Simulation summary

DFT (LDA) run on AsGeSe (C2/m), 2D slab, 1 layer finished: ionisation energy = 4.6 eV
DFT-PBEsol run on (110) CuRh8 surface (I4/mmm), 16.9 Å film finished: DOS near E_F (about ±0.2 eV) = 1.698 states/eV per atom
MACE-MPA-0 (machine-learned potential) run on Al6Cu3Ru (P3m1), point defect Sn_Al (site 3 of 6), 1 in 24 finished: energy of substitution = 0.9 eV
WC run on (0001) Cu2Rh2Zn3 surface (R-3m), 18.1 Å film finished: calculated energy band gap = 0.0 eV